First-principles data

Cr₂SrC₂ [I4/mmm], (001) plane strained biaxially by +0.5%; HSE06; lowest zone-center optical phonon frequency (negative if imaginary) 71.94 cm-1